Computed values

(11-20)-oriented hexagonal InSn surface (P-6m2), 14.6 Å film | HSE06 (remark: doubtful: it includes the strain energy of another functional's geometry) | surface energy 0.4 J/m²
(100)-oriented tetragonal BaGa2Ni2 surface (I4/mmm), 8.3 Å film | PET-OMat-S (machine-learned potential) | surface energy 0.7 J/m²
Nb6Mo5Ru (Immm), (001) surface, 6.8 Å film | r2SCAN+D3(BJ)-ATM | surface energy 3.3 J/m²
ScRu4Sn3 (I4/mmm), (100) surface, 4.5 Å film | PBEsol | surface energy 1.8 J/m²
Y6Rh5Cu (Cmmm), (010) surface, 21.5 Å film | r2SCAN+SOC (remark: doubtful: it includes the strain energy of another functional's geometry) | surface energy 1.3 J/m²
(001)-oriented tetragonal Ag2Cl3Na surface (I4/mmm), 16.4 Å film | r2SCAN | surface energy 0.2 J/m²
(110)-oriented orthorhombic Ni3Si4Ti2 surface (Cmce), 4.7 Å film | PET-OMat-S (machine-learned potential) | surface energy 1.8 J/m²
(100)-oriented tetragonal NTaW surface (P4/nmm), 4.6 Å film | HSE06 (remark: doubtful: it includes the strain energy of another functional's geometry) | surface energy 3.6 J/m²
NiCuAl (Cmcm), (010) surface, 11.7 Å film | SevenNet-l3i5 (machine-learned potential) | surface energy 1.8 J/m²
(001)-oriented monoclinic AuIn6Pd5 surface (P2/m), 20.9 Å film | optB88-vdW (remark: doubtful: it includes the strain energy of another functional's geometry) | surface energy 0.7 J/m²
(11-20)-oriented rhombohedral AuCNb2 surface (R3m), 9.4 Å film | BLYP (remark: doubtful: it includes the strain energy of another functional's geometry) | surface energy 1.9 J/m²
Ti2VGe6 (C222), (001) surface, 6.7 Å film | HSE06 (remark: doubtful: it includes the strain energy of another functional's geometry) | surface energy 1.7 J/m²
SrZnBiH (P3m1), (11-20) surface, 13.5 Å film | HSE06 | surface energy 0.5 J/m²
(10-10)-oriented trigonal OPb2Ti6 surface (P-3m1), 15.4 Å film | vdW-DF2 (remark: doubtful: it includes the strain energy of another functional's geometry) | surface energy 0.9 J/m²
(100)-oriented tetragonal BBe4 surface (P4/nmm), 5.0 Å film | PET-OMAD-S (machine-learned potential) | surface energy 2.1 J/m²
(010)-oriented monoclinic Al2Ga3N2P3 surface (Cm), 7.1 Å film | r2SCAN+D4 | surface energy 1.1 J/m²